harmonic transition-state theory on optB88-vdW//rev-vdW-DF2 run on CH2NH2* → CH2NH* + H* on N/Ti-terminated TiN(100) (remark: the same calculation in rev-vdW-DF2 missed its lab check on barriers) finished: log10 of the forward rate constant in s⁻¹ (200 °C) = -0.1, log10 of the forward rate constant in s⁻¹ (300 °C) = 2.0, log10 of the forward rate constant in s⁻¹ (400 °C) = 3.5, log10 of the backward rate constant in s⁻¹ (300 °C, per site at unit coverages) = 6.1